DFT results

Ca2LaYSe4 [P2/m, No. 10]; r2SCAN+rVV10; elastic stiffness C11 116 GPa; elastic stiffness C12 33.4 GPa; elastic stiffness C13 48.4 GPa; elastic stiffness C22 116 GPa; elastic stiffness C23 48.3 GPa; elastic stiffness C33 100 GPa
Y4PdS3 [Cmmm, No. 65]; DFT (r2SCAN); elastic stiffness C44 36.2 GPa; elastic stiffness C55 75.8 GPa; elastic stiffness C66 31.3 GPa
TmMoO4F [P21/c, No. 14]; DFT (r2SCAN); elastic stiffness C44 42.1 GPa; elastic stiffness C55 44.7 GPa; elastic stiffness C66 43.7 GPa; elastic stiffness C15 -2.0 GPa; elastic stiffness C25 4.1 GPa; elastic stiffness C35 -11.5 GPa
MgCrSF5 [P-1, No. 2]; r2SCAN+U; elastic stiffness C11 118 GPa; elastic stiffness C12 31.9 GPa; elastic stiffness C13 18.2 GPa; elastic stiffness C22 84.6 GPa; elastic stiffness C23 26.2 GPa; elastic stiffness C33 138 GPa
Y3Ni4Zn2 [C2/m, No. 12]; DFT (r2SCAN); elastic stiffness C11 135 GPa; elastic stiffness C12 75.6 GPa; elastic stiffness C13 68.7 GPa; elastic stiffness C22 163 GPa; elastic stiffness C23 89.0 GPa; elastic stiffness C33 143 GPa
K3AgS2 [R-3c]; r2SCAN+rVV10; elastic stiffness C11 30.8 GPa; elastic stiffness C12 16.7 GPa; elastic stiffness C13 16.4 GPa; elastic stiffness C33 51.6 GPa; elastic stiffness C44 10.1 GPa; elastic stiffness C14 1.1 GPa
C8H20BNaO4 [P21212]; r2SCAN+rVV10; elastic stiffness C44 3.6 GPa; elastic stiffness C55 3.6 GPa; elastic stiffness C66 1.3 GPa
Ir2Pt [I4/mmm, No. 139]; DFT (r2SCAN); elastic stiffness C11 564 GPa; elastic stiffness C12 201 GPa; elastic stiffness C13 242 GPa; elastic stiffness C33 490 GPa; elastic stiffness C44 175 GPa; elastic stiffness C66 149 GPa